First-principles data

| crystal | space group | method | result |
|---|---|---|---|
| YScAg4 | P4/mmm | DFT-r2SCAN | electric field gradient V_zz at Y 0.94 ×10²¹ V/m²; Y-site field-gradient asymmetry parameter 0.00; electric field gradient V_zz at Sc 0.40 ×10²¹ V/m²; Sc-site field-gradient asymmetry parameter 0.00; Sc quadrupolar coupling magnitude 2.14 MHz; highest Sc NQR frequency 0.459 MHz |
| hexagonal U3NaO5S3 | P-62m, hexagonal | DFT-r2SCAN | electric field gradient V_zz at Na -0.78 ×10²¹ V/m²; Na-site field-gradient asymmetry parameter 0.00; Na quadrupolar coupling magnitude 1.97 MHz; highest Na NQR frequency 0.985 MHz; electric field gradient V_zz at S -3.56 ×10²¹ V/m²; S-site field-gradient asymmetry parameter 0.79 |
| tetragonal CdTb2Ge2 | P4/mbm, tetragonal | DFT-r2SCAN | electric field gradient V_zz at Cd -3.66 ×10²¹ V/m²; Cd-site field-gradient asymmetry parameter 0.00; electric field gradient V_zz at Ge -11.4 ×10²¹ V/m²; Ge-site field-gradient asymmetry parameter 0.38; Ge quadrupolar coupling magnitude 54.0 MHz; highest Ge NQR frequency 8.90 MHz |
| Ca2In3Ge2 | Cmmm | DFT-r2SCAN | electric field gradient V_zz at Ca -1.10 ×10²¹ V/m²; Ca-site field-gradient asymmetry parameter 0.76; Ca quadrupolar coupling magnitude 1.08 MHz; highest Ca NQR frequency 0.218 MHz; electric field gradient V_zz at Ge -12.1 ×10²¹ V/m²; Ge-site field-gradient asymmetry parameter 0.39 |
| orthorhombic CdCl2·H2O | Cmcm, orthorhombic | r2SCAN+rVV10 | electric field gradient V_zz at Cd 9.28 ×10²¹ V/m²; Cd-site field-gradient asymmetry parameter 0.47; electric field gradient V_zz at O -12.9 ×10²¹ V/m²; O-site field-gradient asymmetry parameter 0.78; O quadrupolar coupling magnitude 7.98 MHz; highest O NQR frequency 2.19 MHz |
| hexagonal Hf6BSb2 | P-62m, hexagonal | DFT-r2SCAN | electric field gradient V_zz at B -0.98 ×10²¹ V/m²; B-site field-gradient asymmetry parameter 0.00; B quadrupolar coupling magnitude 0.962 MHz; highest B NQR frequency 0.481 MHz; electric field gradient V_zz at Sb -1.56 ×10²¹ V/m²; Sb-site field-gradient asymmetry parameter 0.00 |
| GaZr3N2 | P63/mmc | DFT-r2SCAN | electric field gradient V_zz at Ga -15.6 ×10²¹ V/m²; Ga-site field-gradient asymmetry parameter 0.00; Ga quadrupolar coupling magnitude 64.5 MHz; highest Ga NQR frequency 32.3 MHz; electric field gradient V_zz at N -0.30 ×10²¹ V/m²; N-site field-gradient asymmetry parameter 0.00 |
| tetragonal GaReGe | I4mm, tetragonal | DFT-r2SCAN | electric field gradient V_zz at Re -15.0 ×10²¹ V/m²; Re-site field-gradient asymmetry parameter 0.00; Re quadrupolar coupling magnitude 703 MHz; highest Re NQR frequency 211 MHz; electric field gradient V_zz at Ga -4.50 ×10²¹ V/m²; Ga-site field-gradient asymmetry parameter 0.00 |
| rhombohedral ZrSrP2 | R3m, rhombohedral | DFT-r2SCAN | electric field gradient V_zz at Sr -7.04 ×10²¹ V/m²; Sr-site field-gradient asymmetry parameter 0.00; Sr quadrupolar coupling magnitude 51.9 MHz; highest Sr NQR frequency 8.65 MHz; electric field gradient V_zz at Zr -2.47 ×10²¹ V/m²; Zr-site field-gradient asymmetry parameter 0.00 |
| tetragonal RuMnTaTi | P4mm, tetragonal | DFT-r2SCAN | electric field gradient V_zz at Ti -0.40 ×10²¹ V/m²; Ti-site field-gradient asymmetry parameter 0.00; Ti quadrupolar coupling magnitude 2.41 MHz; highest Ti NQR frequency 0.516 MHz; electric field gradient V_zz at Ta 1.71 ×10²¹ V/m²; Ta-site field-gradient asymmetry parameter 0.00 |
| tetragonal SnAg5Mg2 | I4/mmm, tetragonal | DFT-r2SCAN | electric field gradient V_zz at Mg 0.47 ×10²¹ V/m²; Mg-site field-gradient asymmetry parameter 0.02; Mg quadrupolar coupling magnitude 2.27 MHz; highest Mg NQR frequency 0.680 MHz; electric field gradient V_zz at Sn 6.22 ×10²¹ V/m²; Sn-site field-gradient asymmetry parameter 0.00 |
| Ba3AsP | Cmmm | r2SCAN+rVV10 | electric field gradient V_zz at P -1.48 ×10²¹ V/m²; P-site field-gradient asymmetry parameter 0.28 |
| K2Ce2InS6 | C2/m | r2SCAN+rVV10 | electric field gradient V_zz at K -1.75 ×10²¹ V/m²; K-site field-gradient asymmetry parameter 0.04; K quadrupolar coupling magnitude 2.55 MHz; highest K NQR frequency 1.28 MHz; electric field gradient V_zz at In -5.35 ×10²¹ V/m²; In-site field-gradient asymmetry parameter 0.14 |
| cubic GaAuBa | P2_13, cubic | DFT-r2SCAN | electric field gradient V_zz at Ba -2.74 ×10²¹ V/m²; Ba-site field-gradient asymmetry parameter 0.00; Ba quadrupolar coupling magnitude 15.6 MHz; highest Ba NQR frequency 7.82 MHz; electric field gradient V_zz at Ga 8.71 ×10²¹ V/m²; Ga-site field-gradient asymmetry parameter 0.00 |
| CsAgCuCl4 | P21/m | r2SCAN+U+rVV10 | electric field gradient V_zz at Cs -3.05 ×10²¹ V/m²; Cs-site field-gradient asymmetry parameter 0.32; Cs quadrupolar coupling magnitude 0.253 MHz; highest Cs NQR frequency 0.054 MHz; electric field gradient V_zz at Ag 4.54 ×10²¹ V/m²; Ag-site field-gradient asymmetry parameter 0.43 |
| triclinic C15H6BrNO3 | P-1, triclinic | r2SCAN+rVV10 | electric field gradient V_zz at N -7.71 ×10²¹ V/m²; N-site field-gradient asymmetry parameter 0.11; N quadrupolar coupling magnitude 3.81 MHz; highest N NQR frequency 2.96 MHz; electric field gradient V_zz at Br 78.1 ×10²¹ V/m²; Br-site field-gradient asymmetry parameter 0.15 |
| orthorhombic Pd5Ba2Ge4 | Fmmm, orthorhombic | DFT-r2SCAN | electric field gradient V_zz at Ba 11.5 ×10²¹ V/m²; Ba-site field-gradient asymmetry parameter 0.63; Ba quadrupolar coupling magnitude 65.8 MHz; highest Ba NQR frequency 35.0 MHz; electric field gradient V_zz at Ge 5.05 ×10²¹ V/m²; Ge-site field-gradient asymmetry parameter 0.84 |
| triclinic LiGaPO4F | P-1, triclinic | DFT-r2SCAN | electric field gradient V_zz at Li 0.131 ×10²¹ V/m²; Li-site field-gradient asymmetry parameter 0.54; Li quadrupolar coupling magnitude 0.126 MHz; highest Li NQR frequency 0.066 MHz; electric field gradient V_zz at P -1.36 ×10²¹ V/m²; P-site field-gradient asymmetry parameter 0.31 |
| triclinic Ba2FeB2O6 | P-1, triclinic | r2SCAN+U | electric field gradient V_zz at Ba 14.7 ×10²¹ V/m²; Ba-site field-gradient asymmetry parameter 0.16; Ba quadrupolar coupling magnitude 83.6 MHz; highest Ba NQR frequency 42.0 MHz; electric field gradient V_zz at Fe 14.4 ×10²¹ V/m²; Fe-site field-gradient asymmetry parameter 0.36 |
| orthorhombic Fe2ScGeC | Cmcm, orthorhombic | DFT-r2SCAN | electric field gradient V_zz at Ge -7.06 ×10²¹ V/m²; Ge-site field-gradient asymmetry parameter 0.63; Ge quadrupolar coupling magnitude 33.4 MHz; highest Ge NQR frequency 5.39 MHz; electric field gradient V_zz at C -2.67 ×10²¹ V/m²; C-site field-gradient asymmetry parameter 0.21 |
| orthorhombic Cu2OF2 | Fddd, orthorhombic | r2SCAN+U | electric field gradient V_zz at Cu -11.6 ×10²¹ V/m²; Cu-site field-gradient asymmetry parameter 0.32; Cu quadrupolar coupling magnitude 61.7 MHz; highest Cu NQR frequency 31.3 MHz; electric field gradient V_zz at O -4.35 ×10²¹ V/m²; O-site field-gradient asymmetry parameter 0.09 |
| Mo2GaC MAX phase | P63/mmc | DFT-r2SCAN | electric field gradient V_zz at Mo 1.48 ×10²¹ V/m²; Mo-site field-gradient asymmetry parameter 0.00; Mo quadrupolar coupling magnitude 0.785 MHz; highest Mo NQR frequency 0.236 MHz; electric field gradient V_zz at Ga -12.3 ×10²¹ V/m²; Ga-site field-gradient asymmetry parameter 0.00 |
| cubic BiBa3O | Pm-3m, cubic | r2SCAN+rVV10 | electric field gradient V_zz at Ba -16.6 ×10²¹ V/m²; Ba-site field-gradient asymmetry parameter 0.00; Ba quadrupolar coupling magnitude 95.0 MHz; highest Ba NQR frequency 47.5 MHz; electric field gradient V_zz at Bi 0.00 ×10²¹ V/m²; electric field gradient V_zz at O 0.00 ×10²¹ V/m² |
| tetragonal TiZrSr2O6 | P4mm, tetragonal | DFT-r2SCAN | electric field gradient V_zz at Zr 9.60 ×10²¹ V/m²; Zr-site field-gradient asymmetry parameter 0.00; Zr quadrupolar coupling magnitude 40.8 MHz; highest Zr NQR frequency 12.3 MHz; electric field gradient V_zz at Ti -4.97 ×10²¹ V/m²; Ti-site field-gradient asymmetry parameter 0.00 |